Computed values

Q: What does DFT-PBEsol give for a neutral Br interstitial in Ba2CN2Br2 in C2/m (28-atom cell)?
A: The net spin magnetic moment per cell is 1 μ_B and the largest local spin magnetic moment μ<sub>spin</sub> is 0.146 μ_B.

Task: estimate the MS0 result for a neutral Cl vacancy in Al2Te2ClI in Cm (36-atom cell).
Answer: net spin magnetic moment per cell 0.999 μ_B and largest local spin magnetic moment μ<sub>spin</sub> 0.187 μ_B

Q: What does DFT-PBEsol give for Si replacing P (Si<sub>P</sub>) in CsO<sub>8</sub>P<sub>2</sub>Ta in No. 12 (1 of 6 replaced)?
A: The net spin magnetic moment per cell is 1 μ_B and the largest local spin magnetic moment μ<sub>spin</sub> is 0.422 μ_B.

Task: estimate the r2SCAN+D3(BJ) result for a neutral La vacancy (V<sub>La</sub>) in Cl<sub>2</sub>HLa in No. 160 (simulation box of 28 atoms).
Answer: net spin magnetic moment per cell 1 μ_B

Task: estimate the DFT-r2SCAN result for Mo substituting for Ca in orthorhombic CaZrO3 in Pnma (1 in 8).
Answer: net spin magnetic moment per cell 4 μ_B and largest local spin magnetic moment μ<sub>spin</sub> 2.477 μ_B

Q: What does DFT-r2SCAN give for N replacing O (N<sub>O</sub>) in potassium rhodium oxide (KRhO<sub>2</sub>) in No. 166 (N doping level: 25%)?
A: The net spin magnetic moment per cell is 1 μ_B and the largest local spin magnetic moment μ<sub>spin</sub> is 0.460 μ_B.

Q: What does B3PW91 give for La substituting for Ti in half-Heusler TiPtGe in F-43m (1 in 8) (remark: doubtful)?
A: The net spin magnetic moment per cell is 0.249 μ_B and the largest local spin magnetic moment μ<sub>spin</sub> is 0.026 μ_B.

Q: What does DFT-HSE06 give for a neutral H interstitial in CrAs2 in Pnn2 (36-atom cell) (remark: doubtful)?
A: The net spin magnetic moment per cell is 0.491 μ_B and the largest local spin magnetic moment μ<sub>spin</sub> is 2.892 μ_B.